Calculated properties

## YMnB (space group P4/nmm)
r2SCAN meta-GGA results
magnetic moment increase Δμ/μ under 1% tensile volumetric strain: 0.74 %

## Ba(BrO3)2 (space group C2/c)
HSE06 hybrid DFT results
theoretical smallest direct band-gap energy E_g,dir: 5.95 eV

## MgSO₄ (space group Pnma)
r²SCAN, of the electrons alone, at long wavelengths results
optical refractive index: 1.572
optical anisotropy Δn: 0.005
expt.: MgSO4 (phase not stated): refractive index 1.56 (293 K)

## CoCs₂O₃ (space group Cmce)
r2SCAN meta-GGA results
atomic volume: 21.7 Å3/atom

## BaPo (space group Fm3̄m)
HSE06 hybrid DFT results
theoretical bandgap: 2.11 eV

## IrInO₄ (space group P2₁/c)
r2SCAN meta-GGA results
atomic volume: 11.8 Å3/atom

## TaCu₃Te₄ (space group P4̄3m)
an optimally tuned hybrid (PBE-based) results
tuned short-range Hartree–Fock exchange fraction: 24.4 %
spread of the Wannier function used for tuning: 3.48 Å²

## Be2SeS (space group P-4m2), (112) surface
r2SCAN meta-GGA results
surface energy: 0.60 J/m^2